Calculated properties

| crystal | case | method | remark | desorption energy of the etch product [eV] |
|---|---|---|---|---|
| HfF<sub>4</sub>(-111) | reaction Hf(OCH3)2* + 2 F* → Hf vacancy + HfF2(OCH3)2(g) at a top Hf atom (originally bonded to 6 F), 1.78 nm² cell | RPBE//r2SCAN+rVV10 | not checked against measurements; a state may be metastable | 1.18 |
| F-terminated m-HfO<sub>2</sub>(-111) (18.3 F nm⁻²) | reaction Hf(C2H5)3* + F* → Hf vacancy + HfF(C2H5)3(g) at a top Hf atom (originally bonded to 6 F; already out on the surface, 6.3 Å from its lattice site), in a rebuilt form of the surface, 1.31 nm² cell | ωB97M-V//r2SCAN+rVV10 | not checked against measurements; the surface has many rebuilt forms, and lower ones may exist; the surface is metastable, as it has a lower form | 2.62 |
| SnF<sub>4</sub>(001) | reaction Sn(NH3)2* + 4 F* → Sn vacancy + SnF4(NH3)2(g) at a top Sn atom (originally bonded to 6 F), 1.65 nm² cell | HSE06-D3(BJ)//r2SCAN+rVV10 | not checked against measurements | 4.09 |
| GaF3(01-12) at its fivefold site | reaction GaBr3* → Ga vacancy + GaBr3(g) at a top Ga atom (originally bonded to 5 F), 2.01 nm² cell | r2SCAN+rVV10 | not checked against measurements; a state may be metastable | 2.38 |